Computed values

With HSEsol, we obtain for Na2ZnSiTe4 (I-42m) a total magnetic moment per atom of 0.0 Bohr magnetons per atom.

Calculations on B2FeO4 (Pc, monoclinic) with r2SCAN+U yield a total magnetic moment per atom of 0.0 Bohr magnetons per atom.

With r2SCAN+rVV10, we obtain for Lu2Te3 (R-3m, rhombohedral) a total magnetic moment per atom of 0.0 Bohr magnetons per atom.

With DFT (r2SCAN), we obtain for Lu6O11Sr2 (Pm, monoclinic) a total magnetic moment per atom of 0.0 Bohr magnetons per atom.

Calculations on Ga4O7Rb2 (P-31m, trigonal) with DFT (r2SCAN) yield a total magnetic moment per atom of 0.0 Bohr magnetons per atom.

With r2SCAN+rVV10, we obtain for CsAuI4 (P21/c) a total magnetic moment per atom of 0.0 Bohr magnetons per atom.

With DFT (r2SCAN), we obtain for Ca2Li2O4Sr (R3m, rhombohedral) a total magnetic moment per atom of 0.0 Bohr magnetons per atom.

Calculations on Rb3FeF6 (Fm-3m) with r2SCAN+U (remark: the magnetic order is undecided) yield a total magnetic moment per atom of 0.5 Bohr magnetons per atom.